First-principles data

PBEsol ΔSCF on r2SCAN+rVV10 geometries run on fluorinated m-HfO₂(001) with 7.6 bridging F/nm², surface Hf atom (bonded to 4 O and 2 F, and to Br of the adsorbate; 0.9 Å below the adsorbate-free surface's top heavy atom) beside reacted HBr (split into Br (on Hf) and H (on O)), surface coverage 0.95 nm⁻² (remark: its lab check passed, but had no case like this; one of several forms of this termination; the surface is metastable, as it has a lower form; its calibration, in a metal, may not carry over; other products may be lower; less sure for a transition metal in a compound) finished: Hf 4f7/2 binding energy (referenced to the vacuum level of the adsorbate-free surface, calibrated to one measured line) = 22.58 eV